Calculated properties

- orthorhombic lead zirconate titanate 50/50 (Pb₂ZrTiO₆) (Amm2), under biaxial strain of +3% in the (001) plane: GGA-PBEsol distance from lead to the furthest atom in its first coordination sphere 2.704 Å, ε_⊥ (normal to the (001) plane) -2.486 %